1. non-polar Pbcn phase of HfO2 with 6.25% of the cations replaced by Mg and 6.25% by W, 0 GPa, Hf28Mg2W2O64 quasirandom supercell, single configuration: r2SCAN+rVV10 mean Bader charge of Mg 1.77 e, mean Bader charge of Hf 2.73 e, mean Bader charge of W 3.17 e, mean Bader charge of O -1.35 e